DFT results

Zr2Lu2O7 (No. 12) / hybrid DFT (HSE06) / calculated Eg (direct) 5.89 eV
Al7CuSr2 (No. 115), B_i / DFT (r2SCAN) / effective volume of one added boron atom 9.3 Å³ / change in total magnetic moment of the cell on adding one B atom 0.00 Bohr magnetons
RhLu7Gd8O24 (No. 2) / DFT (r2SCAN) / density 9.16 g cm⁻³ / energy relative to the most stable decomposition products 50 meV/atom / crystal binding energy relative to isolated atoms 6.97 eV/atom
K2ThO3 (C2/c), (101) surface / r²SCAN+rVV10 / γ_surf 0.7 J m-2
Pd8MgSb2 (No. 71) / DFT (r2SCAN) / E_f -0.5 eV/atom
Zn2BaSi2O7 (No. 63) / DFT (r2SCAN) / optical permittivity ε_opt 2.88 / lowest Γ-point optical vibrational wavenumber 62 cm^-1 / maximum zone-center phonon frequency with LO-TO splitting 1063 cm^-1
MoMn31N32 (No. 139) / DFT (r2SCAN) / modulus of elasticity in shear 124 GPa / E 311 GPa
NbTaN (No. 156) / DFT (r2SCAN) / calculated band gap 0.0 eV
GaCdCuS3 (No. 20), (011)-oriented surface / DFT (r2SCAN) / γ_surf 0.5 J m-2
Bi2BaO6 (No. 162), (11-22)-oriented surface / DFT (r2SCAN) / γ_surf 0.8 J m-2
Ga16La16O47S (No. 44) / hybrid DFT (HSE06) / total magnetic moment per atom 0.0 μB per atom
Cs2GeTe4 (No. 62), neutral V_Te, Te-rich conditions / r²SCAN+rVV10 / defect formation enthalpy ΔHf 1.0 eV